First-principles data

Formula  Space group  Case  Functional  Lowest optical-branch frequency at the BZ center (negative for an imaginary mode) [1/cm]
rhombohedral Cd2 In3 Mn1 S8  R-3m  -  SevenNet-l3i5 (machine-learned potential)  42.88
tetragonal xenon(IV) fluoride (XeF4)  I4/m  at p = 8 GPa  PET-OMAD-S+D3(BJ) (machine-learned potential)  200.3
CsSc5S8  C2/m  -  MACE-MPA-0 (machine-learned potential)  39.96
monoclinic ordered Hf0.25Ti0.75Se2  C2/m  -  MACE-MPA-0 (machine-learned potential)  41.31